Simulation summary

r2SCAN meta-GGA predicts that VPdSrO$_5$ [P$\bar{1}$] has a separation of the two highest valence bands in the VBM spin channel of 0.01 eV.

r2SCAN meta-GGA gives LaPt3 [R-3m] a DOS(E$_F$) of 0.80 per eV per atom.

r2SCAN meta-GGA gives CaSrCl$_2$F$_2$ [P4/nmm] a magnitude of the Ca quadrupole coupling constant of 0.427 MHz, a maximum calcium nuclear quadrupole resonance (NQR) frequency of 0.091 MHz, a V$_{zz}$ at the F nucleus of -1.32 ×10²¹ V/m² and an electric field gradient asymmetry η at the fluorine nucleus of 0.56.

r2SCAN+U+rVV10 gives RhCoRbCl$_6$ [C2] a total magnetic moment per atom of 0.33 μ_B/atom.